{"formula": "UO2Br", "sg": "Cmcm", "case": "sheet, 1 layer", "xc": "HSE06+D3(BJ)", "largest single-site spin moment (m_max) [Bohr magnetons]": 0.867}
{"formula": "ilmenite-type NiO3Ti", "xc": "r2SCAN+rVV10", "remark": "not the ground state", "largest single-site spin moment (m_max) [Bohr magnetons]": 1.659, "experiment": "ordered moment 2.3 μB (for Ni, neutron diffraction)"}
{"formula": "alpha-O4Sr2V", "case": "(001)-oriented surface, 12.6 Å thick film", "xc": "GGA-PBEsol", "remark": "doubtful: differences from other cells or methods may come from unequal k-meshes, smearings or other settings", "largest single-site spin moment (m_max) [Bohr magnetons]": 0.515}
{"formula": "potassium osmium bromide K2OsBr6", "sg": "C2/m, #12", "xc": "r²SCAN", "largest single-site spin moment (m_max) [Bohr magnetons]": 1.402}
{"formula": "bismuth tantalum oxide BiTaO4", "sg": "P-1, #2", "case": "ruthenium substituting for tantalum (Ru_Ta) (site 1 of 2), 1 out of 4", "xc": "r²SCAN", "remark": "doubtful: differences from other cells or methods may come from unequal k-meshes, smearings or other settings", "largest single-site spin moment (m_max) [Bohr magnetons]": 1.626}
{"formula": "F2MnS6", "sg": "C2/m, #12", "xc": "LDA", "remark": "not the ground state", "largest single-site spin moment (m_max) [Bohr magnetons]": 4.349}
{"formula": "lanthanum chromium nitride La3Cr2N6", "sg": "I4/mmm, #139", "xc": "vdW-DF", "remark": "doubtful", "largest single-site spin moment (m_max) [Bohr magnetons]": 0.933}
{"formula": "F2O6P2Zr", "sg": "P-3, #147", "case": "neutral fluorine self-interstitial (F_i), supercell size: 33 atoms", "xc": "r2SCAN+D3(BJ)", "largest single-site spin moment (m_max) [Bohr magnetons]": 0.109}
{"formula": "AgCuF6", "sg": "R-3", "case": "(11-20) surface, 13.1 Å film", "xc": "GGA-PBEsol", "remark": "doubtful", "largest single-site spin moment (m_max) [Bohr magnetons]": 0.360}
{"formula": "Mn-Fe-Ni compound MnFe2Ni2", "sg": "R-3m, #166", "case": "(0001)-oriented surface, 4.0 Å thick film", "xc": "HISS", "largest single-site spin moment (m_max) [Bohr magnetons]": 4.156}
{"formula": "ordered GaSe0.625S0.375", "sg": "P3m1, #156", "case": "silicon substituting for gallium (Si_Ga) (site 3 of 8), 4.17% Si-doped", "xc": "HSE", "largest single-site spin moment (m_max) [Bohr magnetons]": 0.043}
{"formula": "rubidium sodium ruthenium fluoride Rb2NaRuF6", "sg": "Fm-3m, #225", "case": "(110)-oriented surface, 12.0 Å thick film", "xc": "r2SCAN+D3(BJ)", "largest single-site spin moment (m_max) [Bohr magnetons]": 0.708}
{"formula": "CsKNiCl5", "sg": "Imm2", "xc": "LDA", "largest single-site spin moment (m_max) [Bohr magnetons]": 0.600}
{"formula": "iron copper oxide FeCu3O6", "sg": "Cmmm, #65", "xc": "HSE", "remark": "not the ground state", "largest single-site spin moment (m_max) [Bohr magnetons]": 3.566}
{"formula": "cesium calcium manganese chloride CsCaMnCl6", "sg": "C2, #5", "case": "(100)-oriented surface, 3.5 Å thick film", "xc": "GGA-PBEsol", "largest single-site spin moment (m_max) [Bohr magnetons]": 3.402}
{"formula": "Mg3BN3", "sg": "P4/mmm", "case": "Zn substituting for B, 1 in 8", "xc": "r²SCAN", "largest single-site spin moment (m_max) [Bohr magnetons]": 0.123}
{"formula": "cotunnite HfO2", "case": "ruthenium substituting for hafnium (Ru_Hf), 1 out of 8", "xc": "r²SCAN", "remark": "doubtful: differences from other cells or methods may come from unequal k-meshes, smearings or other settings", "largest single-site spin moment (m_max) [Bohr magnetons]": 1.289}
{"formula": "rubidium thallium iron oxide Rb2TlFeO4", "sg": "I-4, #82", "xc": "HSE", "remark": "not the ground state", "largest single-site spin moment (m_max) [Bohr magnetons]": 4.077}
{"formula": "rubidium potassium manganese fluoride Rb2KMnF6", "sg": "I4/m, #87", "xc": "r2SCAN+rVV10", "largest single-site spin moment (m_max) [Bohr magnetons]": 3.432}
{"formula": "francium cesium manganese bromide FrCsMn2Br6", "sg": "P-6m2, #187", "xc": "Hartree-Fock", "remark": "not the ground state", "largest single-site spin moment (m_max) [Bohr magnetons]": 4.801}
{"formula": "NaBiF6", "sg": "R-3", "case": "Ba substituting for Na, 1 in 4", "xc": "DSH", "largest single-site spin moment (m_max) [Bohr magnetons]": 0.071}
{"formula": "half-Heusler TiPtGe", "sg": "F-43m", "case": "Lu substituting for Pt, 12.5% Lu", "xc": "r²SCAN", "remark": "doubtful: the cells may differ in a second way, such as a distortion that only some of them made, so their differences needn't come from the stated change", "largest single-site spin moment (m_max) [Bohr magnetons]": 1.241}
{"formula": "rubidium cobalt oxide RbCo3O6", "case": "slab cut parallel to the (010) plane, thickness ≈ 13 Å, indices referred to the ordered cell", "xc": "HSE12", "largest single-site spin moment (m_max) [Bohr magnetons]": 2.549}
{"formula": "sodium vanadium fluoride NaVF4", "sg": "P21/c, #14", "case": "(001)-oriented surface, 3.7 Å thick film", "xc": "HISS", "largest single-site spin moment (m_max) [Bohr magnetons]": 1.596}
{"formula": "titanium manganese oxide TiMn2O6", "sg": "P-31m, #162", "case": "(10-10)-oriented surface, 12.4 Å thick film", "xc": "r2SCAN+rVV10", "remark": "not the ground state", "largest single-site spin moment (m_max) [Bohr magnetons]": 2.571}
{"formula": "cubic F6FeZr", "xc": "HSE", "largest single-site spin moment (m_max) [Bohr magnetons]": 3.759}
{"formula": "potassium iron molybdenum oxide KFeMo2O8", "sg": "P-3m1, #164", "case": "(10-10)-oriented surface, 4.9 Å thick film", "xc": "HSE12", "remark": "doubtful: the cell's symmetry or starting geometry may have kept it from a lower structure", "largest single-site spin moment (m_max) [Bohr magnetons]": 2.796}
{"formula": "calcium manganese nitride Ca3MnN3", "sg": "Cmcm, #63", "xc": "GGA-PBEsol", "largest single-site spin moment (m_max) [Bohr magnetons]": 1.363}
{"formula": "InCoF6", "sg": "R-3", "xc": "LDA+U", "largest single-site spin moment (m_max) [Bohr magnetons]": 3.162}
{"formula": "CaHe2ZrF6", "sg": "Fm-3m", "case": "neutral Ca vacancy, 40-atom cell", "xc": "r2SCAN+D3(BJ)-ATM", "remark": "doubtful: the cell's symmetry or starting geometry may have kept it from a lower structure", "largest single-site spin moment (m_max) [Bohr magnetons]": 0.275}
{"formula": "Np-Rh-In compound Np2Rh2In", "sg": "P4/mbm, #127", "case": "(100)-oriented surface, 3.7 Å thick film", "xc": "HISS", "remark": "doubtful: differences from other cells or methods may come from unequal k-meshes, smearings or other settings", "largest single-site spin moment (m_max) [Bohr magnetons]": 3.664}
{"formula": "strontium arsenide Sr2As", "sg": "I4/mmm, #139", "case": "neutral strontium vacancy (V_Sr) (9-fold site), supercell size: 30 atoms", "xc": "LDA", "largest single-site spin moment (m_max) [Bohr magnetons]": 0.006}